Calculated properties

We ran r2SCAN+U on CrMoF6 in R-3 and found that its m_h* (ab plane) is 18 m_e and its m_h* (∥ c) is 8.0 m_e.